Computed values

Q: What does HSE03 give for a sheet of SnSiCS (two layers, turned 180°, Sn over S) (remark: doubtful: the run may have ended in a false, metastable or unconverged electronic or spin state)?
A: The work function is 3.3 eV.

Task: estimate the LDA result for a 2D sheet of TaS2 (bilayer, 180° twist, S above a hollow site).
Answer: work function 6.2 eV